Simulation summary

crystal	symmetry	case	functional	result
ZnGaAlSO₃	P1, no. 1	-	DFT-PBEsol	volume per atom 14.1 Å³/atom
BaCa4Cd	P4/mmm	-1.5% biaxial strain in the (001) plane	PET-OMAD-S (machine-learned potential)	lowest Γ-point phonon frequency excluding acoustic modes (imaginary reported as negative) 34.97 cm-1
CaNiAg₄	P6̄m2, no. 187	-	DFT-r2SCAN	density ρ 7.621 g/cm³; mean nearest-neighbor separation 2.781 Å; length of lattice vector a 5.499 Å; cell parameter along the c axis 4.412 Å; mean first-shell distance at the Ag site 2.734 Å
Sn₂Ge₉Pb	P3m1, no. 156	-	DFT-PBEsol	E_f 0.10 eV atom⁻¹
NaGaAs	C2/m, no. 12	external pressure of 6 GPa	BLYP+D3(BJ)	lowest Γ-point phonon frequency excluding acoustic modes (imaginary reported as negative) 85.74 cm-1
Sr₃CaGa₂	P4/mmm, no. 123	-	BEEF-vdW	DOS within ~0.2 eV of E_F 0.811 states/eV per atom
InAlPAs	Pmm2	-	DFT-HSE06	calculated min. direct gap 1.881 eV
SrAu₂Al₃	P6/mmm, no. 191	-	DFT-PBEsol	volume per atom 19.6 Å³/atom